Simulation summary

When epsilon carbide (Fe$_{3}$C) is calculated with r²SCAN, the ΔE$_{f}$ is 0.1 eV per atom. In experiments on Fe3C (cementite, Pnma), the formation enthalpy is 21 kJ/mol.
When VSbO5 [C2/c] is calculated with r2SCAN+U with the gap of HSE06, with independent particles, the extinction coefficient k of the film at 248 nm is 0.62 and the optical constant n of the film at a wavelength of 248 nm is 2.52.